Computed values

Calculations on Mn2Hf2CSi2 (I4/mmm) (FM ordering) with PBEsol yield a net magnetization of 0.24 μB/atom.